DFT results

- K<sub>2</sub>SiBr<sub>6</sub> (I4/m): HSEsol calculated smallest direct gap 2.934 eV, median energy of the optical transitions 9.385 eV
- C<sub>2</sub>H<sub>6</sub>Hg (P2<sub>1</sub>/c): HSE06+D3 calculated smallest direct gap 5.350 eV